{"compound": "Ge2SbSe3", "space_group": "P21/m", "system": "sheet, 2 layers", "method": "r²SCAN+rVV10", "cleavage energy [J/m²]": 0.41}
{"compound": "rhombohedral Sc4Rh2PtGa", "space_group": "R-3m", "system": "substitutional Al on the Ga site (Al(Ga)), 1 in 4", "method": "DFT-PBEsol", "substitution energy [eV]": 0.41}
{"compound": "Nb3B2", "space_group": "P4/mbm", "system": "(101) surface, 5.8 Å film", "method": "HISS", "density of states within about 0.2 eV of the Fermi level [states/eV per atom]": 0.400}
{"compound": "rhombohedral Ca2LaN2", "space_group": "R-3m", "system": "(11-20) surface, 5.5 Å film", "method": "DFT-HSE06", "remark": "doubtful: it includes the strain energy of another functional's geometry", "surface energy [J/m²]": 1.09}
{"compound": "Rb2AuCuTe2", "system": "(100) slab, about 8 Å thick (on the ordered crystal's own axes)", "method": "DFT-HSE06", "remark": "doubtful", "share of 589 nm light that the free film absorbs [%]": 0.812}
{"compound": "trigonal Rb3Te2Se", "space_group": "P3", "method": "PBEsol+D3(BJ)", "remark": "doubtful: it includes the strain energy of another functional's geometry", "energy of mixing from RbSe and RbTe in the P-62m structure [meV/atom]": 6.806}
{"compound": "trigonal ScPdP", "space_group": "P31m", "system": "substitutional Pt on the Pd site (Pt(Pd)), 1 in 9", "method": "DFT (LDA)", "remark": "doubtful: it includes the strain energy of another functional's geometry", "substitution energy [eV]": -0.01}
{"compound": "orthorhombic Pb2SnS3", "space_group": "Pmmn", "system": "(100) surface, 12.4 Å film", "method": "HSEsol", "calculated smallest direct gap [eV]": 1.225}